crystal	symmetry	system	theory	remark	principal hyperfine constant A of ²⁰⁹Bi with the least absolute value [MHz]	intermediate-magnitude principal value of the ²⁰⁹Bi hyperfine tensor [MHz]	²⁰⁹Bi Azz (principal hyperfine value of largest magnitude) [MHz]
alpha-quartz SiO2	P3221	Bi on Si's site, charge 0, spin 1/2, about C1 symmetry, nucleus: Bi with 4 O at 2.02 to 2.11 Å, part of the defect, 2.11 Å from the atom with the most spin	HSE06	the isotropic part lacks core polarization	22086	22231	22351